Computed values

The (101) surface of tetragonal InTe (I4/mcm) (5.5 Å film) was studied in rev-vdW-DF2, where its EA equals 4.37 eV.
Within GGA-PBE, orthorhombic Ti₂VC₃ (Immm, no. 71) is found to have a cell volume per atom of 9.8 Å³ per atom.
A neutral niobium-site vacancy (V_Nb) in trigonal NbMoSSe₃ (P3m1, no. 156) (supercell of 24 atoms) was studied in rev-vdW-DF2, where its density of states N(E) averaged over approximately E_F ± 0.4 eV equals 0.255 states/eV per atom.
Within GGA-PBEsol, a platinum substitutional on osmium (Pt_Os) in RuB2-type OsB₂ (1 in every 8 substituted) is found to have a lattice parameter a of 2.884 Å, a unit-cell parameter b of 4.696 Å, a c of 4.070 Å, a mean dopant–neighbour distance over the 8 closest atoms of 2.239 Å and a change in average atomic volume of 1.022 %.